Computed values

According to PBE+D3(BJ), neutral O in an interstitial position (O$_{i}$) in selenium (#152) (simulation box of 27 atoms) has a computed widest gap near the Fermi level of 0.442 eV and a computed gap between filled and empty levels of 0.442 eV. As measured, undoped Se (P3121) has a band gap of 1.8 eV (0 K). At the GGA-PBE level, the alpha-cristobalite-like carbon dioxide (001) surface (film 16.9 angstroms in thickness) shows an ionization potential of 9.16 eV. According to HSE06@PBE, the matlockite-type BaFI (100) surface (film 13.8 angstroms in thickness) has a computed smallest direct gap of 4.583 eV. According to r²SCAN, GeC$_{2}$Si$_{3}$N$_{8}$ (#6) has a hole mass (harmonic mean over directions) of 1.038 m_e. At the rev-vdW-DF2 level, an isolated sheet of Sn$_{4}$SeS$_{3}$ (#6) (1L nanosheet) (remark: doubtful) shows an electron affinity of 3.52 eV. According to GGA-PBEsol, the ScCo$_{2}$Si$_{2}$ (100) surface (#139) (film 7.5 angstroms in thickness) has a work function of 4.53 eV. At the HSE level, TaVNb$_{2}$O$_{10}$ (#6) (remark: doubtful: it includes the strain energy of another functional's geometry) shows an energy of mixing from TaNbO5 and VNbO5 in the Pmc21 structure of 4.719 meV/atom. At the PET-OMAD-S (machine-learned potential) level, the monoclinic strontium zinc tungstate (010) surface (film 8.5 angstroms in thickness) shows a surface energy of 1.12 J/m2.